Calculated properties

ordered Cd$_{0.8}$Zn$_{0.2}$S$_{0.2}$Te$_{0.2}$Se$_{0.6}$ [C2], under uniaxial strain of +1.6% in the [010] direction by HSE06 -> calculated electronic band gap 1.47 eV
Cu$_2$TiSeTe$_2$ [Cmc2$_1$] by HSE06 -> calculated electronic band gap 0.00 eV
Ac2NOCl [P3m1] by HSE06 (remark: doubtful: it includes the strain energy of another functional's geometry) -> E$_f$ -2.51 eV per atom
Fe$_3$Si$_4$ [C2/m], antiferromagnetic order between adjacent (010) planes by PBEsol -> net magnetic moment μ 0.00 μB/atom
FeSn2 [I4/mcm], -2.4% biaxial strain in the (001) plane, other dimensions held by PBEsol (remark: doubtful: differences from other cells or methods may come from unequal k-meshes, smearings or other settings) -> MCA energy (positive for easy-axis anisotropy) -0.228 meV atom⁻¹, MAE per unit volume (positive for easy-axis anisotropy) -2.117 MJ/m³, orbital magnetic moment of the most magnetic element 0.034 Bohr magnetons
AuSnSb [P$\bar{4}$3m] by r2SCAN (remark: doubtful) -> density of states N(E) averaged over approximately E$_F$ ± 0.4 eV 0.329 states/eV per atom, ΔE relative to the F$\bar{4}$3m configuration 6.709 meV atom⁻¹
K$_2$TiBr$_4$I$_2$ [C2/m], at a pressure of 6 GPa by SCAN -> volume per atom 27.6 Å3/atom
In5GaN3As3 [P3m1], at 20 GPa by r2SCAN -> volume per atom 14.8 Å3/atom
Al$_2$B$_2$N$_3$As [Imm2] by rev-vdW-DF2 -> E$_f$ -0.48 eV per atom
CaNi$_3$Si$_2$ [P6/mmm], (10$\bar{1}$0) biaxial strain, ε$_∥$ = +2%, ε$_⊥$ = 0 by OFR2 -> density of states N(E) averaged over approximately E$_F$ ± 0.2 eV 0.640 states/eV per atom
CFN [Pmmn], at 1.5 GPa by rVV10 (remark: without LO-TO splitting) -> ω$_{max}$(Γ) 2279 cm⁻¹
Hg2Cd5S7 [I-4m2] by LDA -> E$_f$ -0.67 eV per atom
Ga2Al4P5As [Cm] by PET-OMAD-S+D3(BJ) (machine-learned potential) -> G$_{VRH}$ 42.08 GPa, Hill Young's modulus E$_H$ 108.1 GPa, Poisson's ratio (Hill) 0.285, theoretical Vickers hardness (H$_v$, empirical model) 6.353 GPa, longitudinal acoustic velocity (polycrystalline average) 6.539 km/s, polycrystalline transverse sound velocity 3.587 km/s
CaPdO$_3$ [P6$_3$/mmc], at a pressure of 8 GPa by r²SCAN-L -> volume per atom 11.9 Å3/atom
C$_{10}$H$_{24}$N$_2$NiO$_6$ [C2], at a pressure of 2 GPa by r²SCAN+rVV10 (remark: without LO-TO splitting) -> ω$_{max}$(Γ) 3541 cm⁻¹
ordered Cs$_{0.25}$Li$_{0.75}$TaO$_3$ [Im$\bar{3}$] by PBEsol -> E$_f$ -2.65 eV per atom